Computed values

| compound | system | method | remark | smallest bonded Mo–Mo distance [Å] | length of the longest molybdenum–molybdenum bond [Å] | bond length between surface Mo and adsorbate N [Å] |
|---|---|---|---|---|---|---|
| bare Mo(110) surface | surface Mo atom (bonded to 10 Mo, and to N of the adsorbate; level with the adsorbate-free surface's top heavy atom) beside reacted trisilylamine (split into H7NSi3 (on Mo) and 2 × H (on Mo)), coverage 0.89 per nm² | r2SCAN+rVV10 | other products may be lower | 2.63 | 3.13 | 2.29 |